Computed values

Task: estimate the DFT (r2SCAN) result for Mn6RuRh (space group P4/mmm).
Answer: formation enthalpy -0.24 eV atom⁻¹

Task: estimate the DFT (r2SCAN) result for Ti₅NbAl₆ (space group #71).
Answer: formation enthalpy -0.44 eV atom⁻¹

Task: estimate the DFT (r2SCAN) result for Ca₂CuGe₆ (space group #38).
Answer: formation enthalpy -0.28 eV atom⁻¹

Q: What does DFT (r2SCAN) give for MnCo₂Ni₈ (space group #12)?
A: The formation enthalpy is -0.06 eV atom⁻¹.

Task: estimate the DFT (r2SCAN) result for NaPt₃O₆ (space group #65).
Answer: formation enthalpy -0.86 eV atom⁻¹

Task: estimate the DFT (r2SCAN) result for beta-HfB₂O₅.
Answer: formation enthalpy -3.04 eV atom⁻¹

Q: What does DFT (r2SCAN) give for Pb2(CO3)Br2 (space group P4/mbm)?
A: The formation enthalpy is -1.35 eV atom⁻¹.

Q: What does r2SCAN+rVV10 give for GdUTe₆ (space group #38)?
A: The formation enthalpy is -0.96 eV atom⁻¹.